Calculated properties

ScGaO3 [C2/m], (100) surface | r²SCAN | E_vac − E_CBM (semilocal DFT) 2.47 eV | ionisation energy I at the semilocal level 6.65 eV